HSE06 predicts that Fe<sub>2</sub>Sr<sub>2</sub>OS<sub>2</sub>Cl<sub>2</sub> (No. 139) (uniaxial strain ∥ [001]: +2%, transverse dimensions constant) (remark: doubtful) has a computed E<sub>gap</sub> of 1.94 eV.
MS2 predicts that L12 SnNi<sub>3</sub> (No. 221) has a D(E) averaged from about 0.4 eV below to about 0.4 eV above E<sub>F</sub> of 0.728 states/eV per atom.
HSE06 gives OsFrF<sub>6</sub> (No. 166) (biaxial ε<sub>∥</sub> = -2%, (10-10) plane) a mean atomic volume of 20.3 Å^3/atom.
GGA-PBEsol predicts that IrBaCl<sub>6</sub> (No. 166) has a mean atomic volume of 24.5 Å^3/atom.
HSE06 gives trigonal silver(I) dicyanamide (+2% [1-100] uniaxial strain) a computed smallest direct gap of 4.714 eV.
r²SCAN predicts that GaInAs<sub>2</sub> (No. 8) (biaxial ε<sub>∥</sub> = +1.5%, (001) plane) has a lowest optical phonon frequency at Γ (imaginary shown as negative) of 45.47 cm⁻¹.
GFN1-xTB (tight binding) predicts that In<sub>4</sub>N<sub>3</sub>P (No. 6) (remark: without LO-TO splitting) has a highest phonon wavenumber at q = 0 (without LO–TO splitting) of 422 cm⁻¹.
M06-SX gives BaSi2 (P6/mmm) (-3% biaxial strain in the (11-20) plane) a computed E<sub>gap</sub> of 0.00 eV. Measurements on unstrained BaSi2 (phase not stated) find a band gap of 1.3 eV (indirect, approximate).